Computed values

gaseous IrF5 (name: iridium pentafluoride) was studied in PBE0-D3(BJ)//ωB97X-D3(BJ), where its electronic energy of the S = 2 state relative to the S = 1 state equals 0.19 eV. gaseous Re(OH)2⁺ (triplet, cation of: dihydroxorhenium) was studied in r²SCAN-D4//ωB97X-D3(BJ) (remark: a ground state's spin is unsure), where its electronic energy of the S = 2 state relative to the S = 1 state equals -0.07 eV. Within r²SCAN-D4//ωB97X-D3(BJ), gaseous Rh(O)H2⁺ (triplet, rearranged, cation of: dihydridooxorhodium) is found to have an electronic energy of the S = 2 state relative to the S = 1 state of 0.44 eV. gaseous CoHF⁺ (triplet, cation of: fluorohydridocobalt) was studied in B2GP-PLYP-D3(BJ)//ωB97X-D3(BJ), where its electronic energy of the S = 2 state relative to the S = 1 state equals 0.12 eV. gaseous Mo(C4H6) (name: (butadiene)molybdenum) was studied in ωB97M-V//ωB97X-D3(BJ) (remark: a ground state's spin is unsure), where its electronic energy of the S = 2 state relative to the S = 1 state equals 0.01 eV. gaseous Fe(CO)(NO)⁺ (triplet, cation of: carbonyl(nitrosyl)iron) was studied in PBE0-D3(BJ)//ωB97X-D3(BJ) (remark: a ground state's spin is unsure), where its electronic energy of the S = 2 state relative to the S = 1 state equals 0.32 eV. gaseous RhCl(OH)⁺ (triplet, cation of: chloro(hydroxo)rhodium) was studied in r²SCAN-D4//ωB97X-D3(BJ), where its electronic energy of the S = 2 state relative to the S = 1 state equals -0.01 eV. gaseous Mo(O)Me⁻ (triplet, anion of: methyloxomolybdenum) was studied in B2GP-PLYP-D3(BJ)//ωB97X-D3(BJ) (remark: a ground state's spin is unsure; spin-contaminated), where its electronic energy of the S = 2 state relative to the S = 1 state equals 0.10 eV. gaseous RhBr2⁺ (triplet, cation of: rhodium dibromide) was studied in r²SCAN-D4//ωB97X-D3(BJ) (remark: a ground state's spin is unsure), where its electronic energy of the S = 2 state relative to the S = 1 state equals -0.16 eV. Within r²SCAN-D4//ωB97X-D3(BJ), gaseous WCp(NO) (name: (cyclopentadienyl)(nitrosyl)tungsten) (remark: a ground state's spin is unsure) is found to have an electronic energy of the S = 2 state relative to the S = 1 state of 0.26 eV and an electronic energy difference (singlet minus triplet) of 0.14 eV. Within PBE0-D3(BJ)//ωB97X-D3(BJ), gaseous V(SH)2⁺ (triplet, cation of: bis(sulfanyl)vanadium) is found to have an electronic energy of the S = 2 state relative to the S = 1 state of 0.60 eV. Within ωB97M-V//ωB97X-D3(BJ), gaseous OsCp⁻ (triplet, anion of: (cyclopentadienyl)osmium) (remark: a ground state's spin is unsure) is found to have an electronic energy of the S = 2 state relative to the S = 1 state of 0.10 eV. Within PBE0-D3(BJ)//ωB97X-D3(BJ), gaseous Mo(OMe)3⁻ (triplet, anion of: trimethoxomolybdenum) is found to have an electronic energy of the S = 2 state relative to the S = 1 state of 0.06 eV. gaseous MoF2(NH2)⁻ (triplet, anion of: amidodifluoromolybdenum) was studied in r²SCAN-D4//ωB97X-D3(BJ) (remark: a ground state's spin is unsure), where its electronic energy of the S = 2 state relative to the S = 1 state equals 0.05 eV. gaseous WFCl (name: chlorofluorotungsten) was studied in r²SCAN-D4//ωB97X-D3(BJ) (remark: a ground state's spin is unsure), where its electronic energy of the S = 2 state relative to the S = 1 state equals -0.44 eV. gaseous OsOCl⁺ (triplet, cation of: chlorooxoosmium) was studied in B2GP-PLYP-D3(BJ)//ωB97X-D3(BJ) (remark: a ground state's spin is unsure), where its electronic energy of the S = 2 state relative to the S = 1 state equals 0.47 eV. gaseous RuH⁻ (triplet, anion of: ruthenium monohydride) was studied in B2GP-PLYP-D3(BJ)//ωB97X-D3(BJ), where its electronic energy of the S = 2 state relative to the S = 1 state equals 0.17 eV. gaseous RuF2(OH)⁺ (triplet, cation of: difluoro(hydroxo)ruthenium) was studied in B2GP-PLYP-D3(BJ)//ωB97X-D3(BJ), where its electronic energy of the S = 2 state relative to the S = 1 state equals 0.18 eV. Within ωB97M-V//ωB97X-D3(BJ), gaseous CrBr3⁺ (triplet, cation of: chromium tribromide) (remark: a ground state's spin is unsure; spin-contaminated) is found to have an electronic energy of the S = 2 state relative to the S = 1 state of 0.13 eV. Within B2GP-PLYP-D3(BJ)//ωB97X-D3(BJ), gaseous Mo(iPrCp)H (name: hydrido(isopropylcyclopentadienyl)molybdenum) (remark: a ground state's spin is unsure) is found to have an electronic energy of the S = 2 state relative to the S = 1 state of 0.22 eV.